{"formula": "Ti2HfVSi8", "sg": "No. 21", "xc": "PET-MAD-S 1.6 (machine-learned potential)", "lowest zone-center optical phonon frequency (negative if imaginary) [cm-1]": 149.2}
{"formula": "Cu2PbSnTe5", "sg": "No. 156", "xc": "MACE-MPA-0 (machine-learned potential)", "remark": "doubtful: it includes the strain energy of another functional's geometry", "formation energy [eV/atom]": -0.1}
{"formula": "CaBi2O4", "sg": "No. 227", "xc": "PBE", "calculated band gap [eV]": 1.7}
{"formula": "Al3B5Ge", "sg": "No. 38", "xc": "PET-MAD-S 1.6 (machine-learned potential)", "formation energy [eV/atom]": 0.3}